DFT results

According to PBEsol on HSE06 geometries, a manganese-on-lanthanum substitution in A-lanthanum sesquioxide (charge q = +2, electron spin 1, symmetry ≈ C_3v) has a N↑ − N↓ summed over all La atoms of 0.03 electrons, a N↑ − N↓ summed over all Mn atoms of 1.60 electrons and a N↑ − N↓ summed over all O atoms of 0.37 electrons.